First-principles data

Within DFT-r2SCAN, a neutral Hf vacancy in HfRh2Zn (P4/mmm) (32-atom cell, from the pure elements) is found to have a formation energy E_f of 3.9 eV.
The V(Al)× defect (site 1 of 2) in Al₂GaBAs₄ (R3m) (32-atom cell, from the pure elements) was studied in DFT-PBEsol (remark: doubtful), where its formation energy E_f equals 3.0 eV.
A neutral Ga vacancy (site 4 of 6) in InGa6Sb7 (P1) (28-atom cell, from the pure elements) was studied in DFT-HSE06 (remark: doubtful: it includes the strain energy of another functional's geometry), where its formation energy E_f equals 2.7 eV.
Within r²SCAN-L, the Ca(Mg)× defect (site 4 of 5) in ZrMg₁₄Ca (P4/mmm) (32-atom cell, from the pure elements) (remark: doubtful: it includes the strain energy of another functional's geometry) is found to have a formation energy E_f of 0.2 eV.
The Zn(Rh)× defect in Zn₂NiRh (P4/mmm) (32-atom cell, from the pure elements) was studied in OFR2 (remark: doubtful: it includes the strain energy of another functional's geometry), where its formation energy E_f equals 0.9 eV.
Within vdW-DF3-opt2, the Bᵢ× defect in AgPt₈ (I4/mmm) (27-atom cell, Pt-rich) (remark: doubtful: it includes the strain energy of another functional's geometry) is found to have a formation energy E_f of -0.4 eV.
Within PET-OMat-S (machine-learned potential), the V(S)× defect (3-fold site) in a sheet of Sb₂STe₂ (40-atom cell, from the pure elements) is found to have a formation energy E_f of 1.1 eV.
A neutral O vacancy (next to 1 Nb) in NbVO5 (P4/nmm) (28-atom cell, from the pure elements) was studied in DFT-HSE06 (remark: doubtful: it includes the strain energy of another functional's geometry), where its formation energy E_f equals 4.8 eV.